Simulation summary

Within r2SCAN, TlAuS₂ (P4/mbm, tetragonal) is found to have a net magnetization of 0.00 μ_B/atom.
Within r2SCAN, Cr₂CN (P6₃/mmc, hexagonal) is found to have a net magnetization of 0.00 μ_B/atom.
Within r2SCAN, Sn₆Ge (P2₁, monoclinic) is found to have a theoretical density of 5.58 g/cm³, a decomposition energy (negative if stable) of 32 meV atom⁻¹, a cohesive energy of 3.32 eV per atom and a DOS at EF of 0.01 per eV per atom.
Pd₂Cu₂H (Cmce, orthorhombic) was studied in r2SCAN, where its formation energy equals -0.09 eV per atom.
Within r2SCAN, Mn₂Ti₇Nb₂N₉ (I4/mmm, tetragonal) is found to have a highest magnetic moment on any atom of 2.58 Bohr magnetons, a net magnetization of 0.00 T, a magnitude of the spin polarization at the Fermi level of 0.00 % and an energy of the lowest non-ferromagnetic order relative to the ferromagnetic state of -122 meV per magnetic atom.
Within r2SCAN, ScGa₃O₆ (P2₁/m, monoclinic) is found to have a net magnetization of 0.00 μ_B/atom.
AuInS₂ (I-42m, tetragonal) was studied in r²SCAN+rVV10, where its formation energy equals -0.45 eV per atom.
Within r²SCAN+U, MgScGaO₄ (P4₁22, tetragonal) is found to have an atomic volume of 11.1 A^3/atom.
Within r2SCAN, MnCo3Ni4Ge4 (Pnnm) is found to have a formation energy of -0.12 eV per atom.
U₄Co₃Ni (R3m, rhombohedral) was studied in r2SCAN, where its highest magnetic moment on any atom equals 1.26 Bohr magnetons, its net magnetization equals 0.48 T and its magnitude of the spin polarization at the Fermi level equals 87 %.
Bi₂Cu₂Se₅ (R-3m, rhombohedral) was studied in r²SCAN+rVV10, where its atomic volume equals 24.8 A^3/atom.
Within r2SCAN, Cr₅S₆ (C2/m, monoclinic) is found to have a highest magnetic moment on any atom of 3.29 Bohr magnetons, a net magnetization of 0.00 T, a magnitude of the spin polarization at the Fermi level of 0.00 % and an energy of the lowest non-ferromagnetic order relative to the ferromagnetic state of -16 meV per magnetic atom. As measured, Cr5S6 (P-31c) has an ordered moment of 2.77 μB (for Cr, 4.2 K, Cr II site). As measured, Cr5S6 (ordered NiAs type, P-31c) has a saturation moment per atom of 0.05 μB (maximum value, in ferrimagnetic state above 158 K).